At the DD-r2SCANH with spin-orbit coupling level, AsCsH2O4 (Fdd2, No. 43) shows an excess of the least direct gap over the band gap by DD-r2SCANH of 0.00 eV.
At the DD-r2SCANH with spin-orbit coupling level, S7Te2 (C2, No. 5) shows an excess of the least direct gap over the band gap by DD-r2SCANH of 0.35 eV.
At the DD-r2SCANH with spin-orbit coupling level, CaCuO2Br (Cmcm) shows an excess of the least direct gap over the band gap by DD-r2SCANH of 0.00 eV.
According to DD-r2SCANH with spin-orbit coupling, BaCdO6Si2 (C2/c, No. 15) has an excess of the least direct gap over the band gap by DD-r2SCANH of 0.09 eV.
According to DD-r2SCANH with spin-orbit coupling, BiF6NaTl2 (Fm-3m, No. 225) has an excess of the least direct gap over the band gap by DD-r2SCANH of 0.00 eV.
At the DD-r2SCANH with spin-orbit coupling level, CaLu2O5Pb (Cmcm, No. 63) shows an excess of the least direct gap over the band gap by DD-r2SCANH of 0.00 eV.
According to DD-r2SCANH, Mg3O12Sc2Si3 (Ia-3d, No. 230) has an excess of the least direct gap over the band gap by DD-r2SCANH of 0.00 eV.
At the DD-r2SCANH level, B6H6K2 (Fm-3m, No. 225) shows an excess of the least direct gap over the band gap by DD-r2SCANH of 0.00 eV.
At the DD-r2SCANH with spin-orbit coupling level, LaO8V2Y (I-4m2, No. 119) shows an excess of the least direct gap over the band gap by DD-r2SCANH of 0.01 eV.
At the DD-r2SCANH with spin-orbit coupling level, BaCl3Fr (I4/mcm, No. 140) shows an excess of the least direct gap over the band gap by DD-r2SCANH of 0.01 eV.
According to DD-r2SCANH with spin-orbit coupling, AgReO4 (C2/m) has an excess of the least direct gap over the band gap by DD-r2SCANH of 0.10 eV.
According to DD-r2SCANH with spin-orbit coupling, CsPt2Se3 (R-3m, No. 166) has an excess of the least direct gap over the band gap by DD-r2SCANH of 0.00 eV.